Simulation summary

Q: What does rev-vdW-DF2 give for PtPd8 (space group I4/mmm)?
A: The near-Fermi-level density of states (DOS, window half-width ≈ 0.4 eV) is 1.747 states/eV per atom.

Q: What does EAM (force field) give for a (110)-oriented surface of ZrTiFe2 (space group P4/mmm) (6.4 Å thick)?
A: The surface energy is 2.13 J/m^2.